Calculations on ordered Ga0.2Al0.8Sb (I-4m2, #119) with DFT (LDA) yield a computed VBM–CBM gap of 0.80 eV. When Ga0.2Al0.8Sb (alloy, F-43m) is measured, the band gap is 1.49 eV (300 K, cast ingot, p-type 8.6e17 to 2.8e18 cm-3, optical).